First-principles data

gas-phase dissociative ionization e⁻ + SiMe(NH2)3 → Si(NH2)3 + CH3⁺ + 2 e⁻; PBE0-D3(BJ)//ωB97X-D3(BJ) (remark: not checked against measurements); thermochemical threshold energy at 0 K 13.84 eV
bare Si(100), with buckled dimers (p(2×2)), surface Si atom (bonded to H and 3 Si; 0.3 Å below the adsorbate-free surface's top heavy atom) beside reacted HI (split into I (on Si) and H (on Si)), coverage 0.85 per nm²; PBEsol ΔSCF on r²SCAN+rVV10 geometries (remark: its lab check passed, but had no case like this; other products may be lower); core-level Si 2p3/2 binding energy (from the vacuum level of the adsorbate-free surface, calibrated to one measured line) 104.63 eV; core-level Si 2p3/2 binding-energy shift (relative to the substrate's own line) 0.29 eV
bare (110) face of NiAl, surface Al atom (bonded to 6 Ni and 4 Al, and to F of the adsorbate; 0.1 Å above the adsorbate-free surface's top heavy atom) beside reacted WF6 (split into F5W (on Al and Ni) and F (on Al)), surface coverage 1.08 nm⁻²; PBEsol ΔSCF on r²SCAN+rVV10 geometries (remark: its lab check passed, but had no case like this; its calibration, in a metal, may not carry over; other products may be lower); core-level Al 2p3/2 binding energy (from the Fermi level, calibrated to one measured line) 72.86 eV
amorphous Ga2O3, O atom (bonded to 3 Ga; 3.24 Å from the defect) at an O vacancy (charge 0; the missing O was bonded to 3 Ga; nearest metals Ga at 1.5 Å, Ga at 1.7 Å, Ga at 2.2 Å, Ga at 3.3 Å and Ga at 3.5 Å); r²SCAN (remark: not checked against measurements; a learned potential made the glass; with the core hole its sign may differ); initial-state O 1s binding-energy shift (relative to its element's mean in the defect-free film) 0.38 eV; initial-state O 1s binding-energy shift (relative to the same atom without the defect) -0.04 eV